monoclinic PaNi2K3O6 (C2/m, monoclinic) by r2SCAN+U -> μ_Ni 1.70 μB
LaRh2Cu4 (I4/mmm) by r2SCAN -> μ_Rh 0.60 μB
CrFe5Al6 (Cmmm) by r2SCAN -> μ_Cr 2.47 μB
tetragonal NiCoCaAs2 (I-4m2, tetragonal) by r2SCAN -> μ_Co 1.35 μB, μ_Ni 0.35 μB
Ba4InGa3 (Pmm2) by r2SCAN -> μ_In 0.07 μB
Ag2BiMnS4 (Pmn21) by r2SCAN -> μ_Mn 3.78 μB
tetragonal PtRhCo2 (I4/mmm, tetragonal) by r2SCAN -> μ_Co 2.26 μB, μ_Rh 0.89 μB, μ_Pt 0.44 μB
tetragonal GaFe5Sc2B2 (P4/mbm, tetragonal) by r2SCAN -> μ_Sc -0.38 μB, μ_Ga -0.07 μB, μ_B -0.18 μB
tetragonal Fe2SrBaO6 (P4/mmm, tetragonal) by r2SCAN+U -> μ_Fe 3.52 μB
Sc12Co6Te (Im-3) by r2SCAN -> μ_Sc -0.08 μB, μ_Co 0.55 μB
trigonal NiRbAsBr6 (P312, trigonal) by r2SCAN+U+rVV10 -> μ_Ni 1.65 μB, μ_Br 0.04 μB
CdCr4Se8 (F-43m) by r2SCAN -> μ_Cr 2.83 μB